## amorphous Ga-Zn mixed oxide with a molar Ga-to-Zn ratio of 2:1, O atom (neighbours Ga at 1.87 Å (which has 4 O), Ga at 1.89 Å (4 O), Ga at 1.92 Å (5 O)), defect-free, melt-quenched sample 6
r2SCAN ΔSCF results
remark: not checked against measurements; a learned potential made the glass
E_B(O 1s) − ⟨E_B(O 1s, defect-free film)⟩: 0.48 eV

## In₂O₃ (amorphous), O atom (of a hydroxyl; neighbours In at 2.22 Å (which has 6 O), In at 2.25 Å (6 O), In at 2.27 Å (6 O); H at 0.985 Å; 0.98 Å from the defect) at interstitial H (charge +1; as a hydroxyl; nearest metals In at 2.4 Å, In at 2.7 Å, In at 2.8 Å, In at 2.9 Å and In at 3.7 Å)
r2SCAN ΔSCF results
remark: a learned potential made the glass; without the cell's charged background, about 0.2 eV higher per unit of positive charge
E_B(O 1s) − ⟨E_B(O 1s, defect-free film)⟩: 1.65 eV

## amorphous In-Ga oxide (In:Ga = 2:1), O atom (of those within 4 Å) whose 1s level changes most at an O vacancy holding one H (charge -1; with two electrons trapped on metals)
LAK ΔSCF on r2SCAN geometries results
remark: not checked against measurements; a learned potential made the glass; without the cell's charged background, about 0.2 eV higher per unit of positive charge; most sites may ionize in a larger cell; some sites aren't minima in HSE06; some sites include a lasting rearrangement of the glass; most sites are probably less stable than at charge +1
O 1s core-level binding energy shift relative to the O average in the defect-free film, averaged over the 5 sites bonded to 1 In and 2 Ga: 0.02 eV

## amorphous In-Zn mixed oxide with a molar In-to-Zn ratio of 1:1, O atom (of those within 4 Å) whose 1s level changes most at interstitial H (charge -1)
r2SCAN ΔSCF results
remark: not checked against measurements; a learned potential made the glass; without the cell's charged background, about 0.2 eV higher per unit of positive charge; some sites may ionize in a larger cell; some sites aren't minima in HSE06; some sites include a lasting rearrangement of the glass; most sites probably have a lower form
O 1s core-level binding energy shift relative to the O average in the defect-free film, averaged over the 7 sites bonded to 1 In and 3 Zn: -0.06 eV

## clean anatase TiO₂(101) surface, O atom (bonded to C, and to Ti of the surface) of intact adsorbed EtCOOH, adsorbate coverage of 0.86 per nm²
r2SCAN ΔSCF on r2SCAN+rVV10 geometries results
remark: not checked against measurements
O 1s BE shift from gas-phase EtCO2H O bonded to C: -0.19 eV
initial-state part of the O 1s shift (relative to O bonded to C in gaseous EtCOOH): 1.52 eV
final-state (screening) part of the O 1s shift (relative to O bonded to C in gaseous EtCOOH): -1.71 eV

## In-Ga-Zn oxide (amorphous, 2:3:1 metal atomic ratio), O atom (neighbours Ga at 1.85 Å (which has 5 O), Ga at 1.87 Å (5 O), In at 2.21 Å (5 O)), defect-free, melt-quenched sample 8
LAK ΔSCF on r2SCAN geometries results
remark: not checked against measurements; a learned potential made the glass
E_B(O 1s) − ⟨E_B(O 1s, defect-free film)⟩: -0.12 eV

## Si(001)–HfO₂ interface, O atom (bonded to 3 Hf at 2.03 to 2.16 Å; 4.6 Å from the defect's centre; 4.4 Å into the amorphous HfO2 from the interface) at a Si dangling bond (backed by three Si) with added O (charge -1; 0.1 Å into the amorphous HfO2 from the interface) in a stack
HSE06 ΔSCF results
remark: atoms' shifts narrowly missed their lab check; one small model of the interface
E_B − ⟨E_B⟩ for O 1s (average taken inside the amorphous HfO₂ without the defect): -0.62 eV

## amorphous In-Zn mixed oxide with a molar In-to-Zn ratio of 1:2, O atom (of a hydroxyl; neighbours Zn at 2.05 Å (which has 4 O), Zn at 2.10 Å (5 O), In at 2.30 Å (6 O); H at 0.969 Å; 0.97 Å from the defect) at interstitial H (charge +1; as a hydroxyl; nearest metals Zn at 2.4 Å, Zn at 2.5 Å, Zn at 2.6 Å, Zn at 2.7 Å and In at 2.7 Å)
LAK ΔSCF on r2SCAN geometries results
remark: a learned potential made the glass; without the cell's charged background, about 0.2 eV higher per unit of positive charge
E_B(O 1s) − ⟨E_B(O 1s, defect-free film)⟩: 2.17 eV

## tetragonal O₃SrTi, Hg dopant on a Ti site, charge -2, atom: O with 1 Ti at 1.80 Å, 1 Hg at 2.23 Å and 3 Sr at 2.49 to 2.91 Å, 2.2 Å from the defect
PBEsol ΔSCF on r2SCAN geometries results
remark: such values missed their lab check
O 1s binding energy shift with respect to the corresponding site in the pristine bulk: -0.11 eV
O 1s binding energy minus its site-averaged value in the defect-free lattice: -0.10 eV

## amorphous In-Ga-Zn oxide (In:Ga:Zn = 1:2:1), O atom (of a hydroxyl; neighbours Ga at 2.09 Å (which has 5 O), In at 2.13 Å (6 O), In at 2.48 Å (5 O); H at 0.964 Å; 0.96 Å from the defect) at interstitial H (charge -1; as a hydroxyl; nearest metals Ga at 2.3 Å, Ga at 2.4 Å, In at 2.5 Å, Ga at 2.6 Å and In at 2.9 Å)
r2SCAN ΔSCF results
remark: a learned potential made the glass; metals trap two of the electrons, and in HSE06 such forms are almost never as stable as charge +1; includes a lasting rearrangement of the glass; without the cell's charged background, about 0.2 eV higher per unit of positive charge
E_B(O 1s) − ⟨E_B(O 1s, defect-free film)⟩: 0.85 eV

## amorphous Ga-Zn mixed oxide with a molar Ga-to-Zn ratio of 1:1, O atom (neighbours Ga at 1.86 Å (which has 4 O), Ga at 1.89 Å (4 O), Zn at 1.97 Å (4 O)), defect-free, melt-quenched sample 8
r2SCAN ΔSCF results
remark: not checked against measurements; a learned potential made the glass
E_B(O 1s) − ⟨E_B(O 1s, defect-free film)⟩: 0.39 eV

## zircon-type HfO₄Si, complex of a Si antisite on the Hf site and a La dopant on a Hf site, charge -1, atom: O with 2 Si at 1.66 to 1.77 Å and 1 La at 2.50 Å, 1.8 Å from the defect
PBEsol ΔSCF on r2SCAN geometries results
remark: such values missed their lab check
O 1s core-level shift relative to the perfect crystal: 0.33 eV